## V(C5H5)2F in solid form, molecular crystal, space group P2/c, 4 formula units per primitive cell
rev-vdW-DF2 results
density: 1.588 g/cm³
lattice constant along the unique axis: 6.343 Å
lowest optical phonon wavenumber at Γ: 19 cm-1

## Hf0.5Zr0.5O2 with the monoclinic P21/c structure and dual cation substitution by Y (6.25%) and P (6.25%), stress-free, one quasi-random Hf14Zr14Y2P2O64 cell
r²SCAN+rVV10 results
density: 7.410 g/cm³
effective polar phonon frequency: 343 cm-1

## solid Al(C4H11N)(StBu)3 (C4H11N has SMILES CCN(C)C), molecular crystal, space group Pbca, 8 formula units per primitive cell
rev-vdW-DF2 results
density: 1.163 g/cm³
shortest lattice constant: 11.519 Å
middle lattice constant: 16.460 Å
longest lattice constant: 22.142 Å

## CoAl in Pm-3m, randomly placed interstitial O atoms, 11.8 per 100 lattice sites, begun with parallel moments
PBEsol results
remark: the interstitials may not be on their most stable site; not fully relaxed
density: 6.01 g/cm³
volume change from the perfect crystal with as many sites (uncertain by 0.5 points or more): 10.5 %